CCSD(T)//ωB97X-D3(BJ) gives the gas-phase ligand-exchange reaction WH(O)F$_{3}$ + BH$_{3}$ → WH$_{2}$(O)F$_{2}$ + BH$_{2}$F (remark: not checked against measurements) a ΔH$_{rxn}$ at 298 K of -35.6 kJ mol⁻¹.

PBE0-D3(BJ)//ωB97X-D3(BJ) predicts that the reaction Al(CH$_{3}$)$_{3}$(g) + Si$_{2}$Cl$_{6}$(g) → Al(SiCl$_{3}$)(CH$_{3}$)$_{2}$(g) + SiCl$_{3}$CH$_{3}$(g) (remark: not checked against measurements) has a ΔH$_{rxn}$ at 298 K of -37.3 kJ mol⁻¹.

ωB97M-V//ωB97X-D3(BJ) gives the gas-phase ligand-exchange reaction Sn(CH$_{3}$)$_{4}$ + GeH$_{4}$ → SnH(CH$_{3}$)$_{3}$ + GeH$_{3}$CH$_{3}$ (remark: not checked against measurements) a ΔH$_{rxn}$ at 298 K of -2.5 kJ mol⁻¹, a Gibbs free energy of the products relative to the reactants at 100 °C and 1 bar of -10.3 kJ mol⁻¹, a Gibbs free energy of the products relative to the reactants at 200 °C and 1 bar of -12.8 kJ mol⁻¹, a Gibbs free energy of the products relative to the reactants at 300 °C and 1 bar of -15.3 kJ mol⁻¹ and a Gibbs free energy of the products relative to the reactants at 400 °C and 1 bar of -17.8 kJ mol⁻¹.

r2SCAN-D4//ωB97X-D3(BJ) predicts that the gas-phase reaction InF$_{3}$ + HBr → InBrF$_{2}$ + HF has a ΔH$_{rxn}$ at 298 K of -76.9 kJ mol⁻¹.

PW6B95-D3(BJ)//ωB97X-D3(BJ) predicts that the gas-phase reaction SiI(CH$_{3}$)$_{3}$ + HI → SiI$_{2}$(CH$_{3}$)$_{2}$ + CH$_{4}$ has a ΔH$_{rxn}$ at 298 K of -86.7 kJ mol⁻¹.

PW6B95-D3(BJ)//ωB97X-D3(BJ) gives the gas-phase protolysis VCl4 + HN(CH3)2 → V(N(CH3)2)Cl3 + HCl (remark: the same calculation in ωB97M-V missed its lab check on transition metals' reaction enthalpies) a ΔH$_{rxn}$ at 298 K of -13.3 kJ mol⁻¹.

ωB97M-V//ωB97X-D3(BJ) gives the insertion SiH(CH$_{3}$)$_{3}$(g) + SiCl$_{2}$(g) → CH$_{3}$SiH(CH$_{3}$)SiCl$_{2}$CH$_{3}$(g) a ΔH$_{rxn}$ at 298 K of -142.1 kJ mol⁻¹, a Gibbs free energy of the products relative to the reactants at 100 °C and 1 bar of -83.6 kJ mol⁻¹, a Gibbs free energy of the products relative to the reactants at 200 °C and 1 bar of -67.1 kJ mol⁻¹, a Gibbs free energy of the products relative to the reactants at 300 °C and 1 bar of -50.7 kJ mol⁻¹ and a Gibbs free energy of the products relative to the reactants at 400 °C and 1 bar of -34.3 kJ mol⁻¹.

CCSD(T)//ωB97X-D3(BJ) predicts that the gas-phase protolysis TiCpCl3 + HCl → TiCl4 + CpH (remark: the same calculation in ωB97M-V missed its lab check on transition metals' reaction enthalpies) has a ΔH$_{rxn}$ at 298 K of 38.9 kJ mol⁻¹.

ωB97M-V//ωB97X-D3(BJ) gives the gas-phase ligand-exchange reaction SnCl$_{4}$ + BBr$_{3}$ → SnBrCl$_{3}$ + BBr$_{2}$Cl (remark: not checked against measurements) a ΔH$_{rxn}$ at 298 K of -25.7 kJ mol⁻¹, a Gibbs free energy of the products relative to the reactants at 100 °C and 1 bar of -32.7 kJ mol⁻¹, a Gibbs free energy of the products relative to the reactants at 200 °C and 1 bar of -34.4 kJ mol⁻¹, a Gibbs free energy of the products relative to the reactants at 300 °C and 1 bar of -36.1 kJ mol⁻¹ and a Gibbs free energy of the products relative to the reactants at 400 °C and 1 bar of -37.8 kJ mol⁻¹.

ωB97M-V//ωB97X-D3(BJ) predicts that the gas-phase reaction WH$_{3}$Cl$_{2}$ + H$_{2}$ → WH$_{4}$Cl + HCl (remark: this method missed its lab check on transition metals' reaction enthalpies; strong spin-orbit coupling is left out) has a ΔH$_{rxn}$ at 298 K of 137.1 kJ mol⁻¹, a Gibbs free energy of the products relative to the reactants at 100 °C and 1 bar of 126.3 kJ mol⁻¹, a Gibbs free energy of the products relative to the reactants at 200 °C and 1 bar of 123.5 kJ mol⁻¹, a Gibbs free energy of the products relative to the reactants at 300 °C and 1 bar of 120.8 kJ mol⁻¹ and a Gibbs free energy of the products relative to the reactants at 400 °C and 1 bar of 118.2 kJ mol⁻¹.

ωB97M-V//ωB97X-D3(BJ) predicts that the gas-phase abstraction Sc(Me-amd)Cp2 + H → Sc(CH3NC(CH3)NCH2)Cp2 + H2 (Me-amd: N,N'-dimethylacetamidinate) (remark: this method missed its lab check on transition metals' reaction enthalpies) has a ΔH$_{rxn}$ at 298 K of -74.3 kJ mol⁻¹, a Gibbs free energy of the products relative to the reactants at 100 °C and 1 bar of -77.9 kJ mol⁻¹, a Gibbs free energy of the products relative to the reactants at 200 °C and 1 bar of -79.6 kJ mol⁻¹, a Gibbs free energy of the products relative to the reactants at 300 °C and 1 bar of -81.6 kJ mol⁻¹ and a Gibbs free energy of the products relative to the reactants at 400 °C and 1 bar of -83.7 kJ mol⁻¹.

PBE0-D3(BJ)//ωB97X-D3(BJ) gives the gas-phase protolysis GaF3 + CH3CH(CH3)OH → Ga(CH3CH(CH3)O)F2 + HF a ΔH$_{rxn}$ at 298 K of 10.2 kJ mol⁻¹.